r2SCAN-D4//ωB97X-D3(BJ) gives the gas-phase protolysis Ir(MeCp)(cod) + HCOOH → Ir(HCOO)(cod) + MeCpH (MeCpH: 1-methylcyclopentadiene, cod: 1,5-cyclooctadiene) (remark: the same calculation in ωB97M-V missed its lab check on activation energies; the saddle lies below the separated products; part of the path wasn't followed, so the barrier may be higher) a H(TS) − H(separated reactants) at 298 K on the singlet (S = 0) surface of 71.2 kJ/mol.

ωB97M-V//PBE0-D3(BJ) gives the gas-phase reaction PbEt2 → PbHEt + C2H4 (remark: not checked against measurements; the saddle lies below the separated products) a HTS − H_reactants at 298 K, single step of 99.3 kJ/mol, an activation Gibbs energy ΔG‡ at 298 K and 1 bar for a single step of 103 kJ/mol, an activation Gibbs energy ΔG‡ at 500 K and 1 bar for a single step of 103 kJ/mol and an activation Gibbs energy ΔG‡ at 700 K and 1 bar for a single step of 104 kJ/mol.

PBE0-D3(BJ)//ωB97X-D3(BJ) predicts that the gas-phase reaction C6H5NH2 + cyclo[OSiH2OSiH2] → C6H5NHSiH2OSiH2OH (second reactant: a molecular model of a siloxane ring of two Si; surface modeled: silica) (remark: not checked against measurements) has a H(TS) − H(separated reactants) at 298 K on the singlet (S = 0) surface of 37.0 kJ/mol.

PBE0-D3(BJ) predicts that the gas-phase reaction MnCp2 + H2O → MnCp(OH) + CpH (remark: not checked against measurements; the saddle lies below the separated products; a ground state's spin is unsure; the barrier from the reactants' complex may be much higher) has a single-step enthalpy of the transition state relative to separated reactants at 298 K of 23.2 kJ/mol and an activation entropy at 298 K and 1 bar for a single step, relative to separated reactants of -157 J/(mol K).

CCSD(T)//ωB97X-D3(BJ) predicts that the BCl2 + CH3Cl abstraction channel of the gas-phase BCl3 + CH3 reaction (remark: the same calculation in ωB97M-V missed its lab check on activation energies) has an enthalpy of activation at 298 K (doublet pathway, from separated reactants) of 150.8 kJ/mol.

CCSD(T)//ωB97X-D3(BJ) predicts that gas-phase ligand exchange between SiH2I2 and BH3 to form SiH3I and BH2I (remark: not checked against measurements; its basis overbinds saddles with such heavy atoms, so the barrier is probably too low) has a H(TS) − H(separated reactants) at 298 K on the singlet (S = 0) surface of 43.5 kJ/mol.

r2SCAN+rVV10//PBE0-D3(BJ) gives the gas-phase reaction CH2CHCHCCH2 → CH2CCHCCH + H2 (remark: the same calculation in ωB97M-V missed its lab check on main-group barriers) a transition-state enthalpy relative to reactants at 298 K, one step of 328.7 kJ/mol.

PBE0-D3(BJ)//ωB97X-D3(BJ) predicts that the gas-phase oxidative addition Ru(C2H5)Cp(CO) + HCl → RuH(C2H5)CpCl(CO) (remark: the same calculation in ωB97M-V missed its lab check on activation energies) has a H(TS) − H(separated reactants) at 298 K on the singlet (S = 0) surface of 29.6 kJ/mol.

r2SCAN-D4//ωB97X-D3(BJ) predicts that gas-phase abstraction from MoOCl4 by atomic hydrogen to form MoOCl3 and HCl (remark: the same calculation in ωB97M-V missed its lab check on activation energies) has an enthalpy of activation at 298 K (doublet pathway, from separated reactants) of -16.6 kJ/mol.

ωB97M-V//ωB97X-D3(BJ) gives GeCl4 + SiH2Cl2 → GeCl3SiHCl2 + HCl (silylation, gas phase) (remark: not checked against measurements) a H(TS) − H(separated reactants) at 298 K on the singlet (S = 0) surface of 257.2 kJ/mol.

r2SCAN-D4//ωB97X-D3(BJ) gives the vapor-phase conversion of TiBr4 to Ti(CH3CH(CH3)O)Br3 by protonolysis with CH3CH(CH3)OH (byproduct HBr) (remark: the same calculation in ωB97M-V missed its lab check on activation energies) a H(TS) − H(separated reactants) at 298 K on the singlet (S = 0) surface of 1.3 kJ/mol.

PBE0-D3(BJ)//ωB97X-D3(BJ) gives the protonolysis reaction Nb(CH3)3Cl2(g) + HCl(g) → Nb(CH3)2Cl3(g) + CH4(g) (remark: the same calculation in ωB97M-V missed its lab check on activation energies) a H(TS) − H(separated reactants) at 298 K on the singlet (S = 0) surface of 25.3 kJ/mol.

r2SCAN-D4//PBE0-D3(BJ) gives the gas-phase reaction Nb(OiPr)5 → Nb(OH)(OiPr)4 + propene (remark: not checked against measurements) a HTS − H_reactants at 298 K, single step of 209.6 kJ/mol.

ωB97M-V gives the gas-phase reaction InH2(iPr) → InH + C3H8 (remark: not checked against measurements; a structure keeps a stray imaginary mode; a lower saddle may have been missed) a HTS − H_reactants at 298 K, single step of 235.3 kJ/mol, an activation Gibbs energy ΔG‡ at 298 K and 1 bar for a single step of 236 kJ/mol, an activation Gibbs energy ΔG‡ at 500 K and 1 bar for a single step of 236 kJ/mol, an activation Gibbs energy ΔG‡ at 700 K and 1 bar for a single step of 237 kJ/mol and a one-step activation entropy at 298 K and 1 bar of -1 J/(mol K).

PW6B95-D3(BJ)//ωB97X-D3(BJ) predicts that the protonolysis reaction SiCl4(g) + HI(g) → SiCl3I(g) + HCl(g) (remark: the same calculation in ωB97M-V missed its lab check on activation energies) has a H(TS) − H(separated reactants) at 298 K on the singlet (S = 0) surface of 169.7 kJ/mol.

CCSD(T)//PBE0-D3(BJ) gives the gas-phase reaction Al(OEt)3 → Al(OH)(OEt)2 + C2H4 (remark: not checked against measurements) a HTS − H_reactants at 298 K, single step of 268.5 kJ/mol.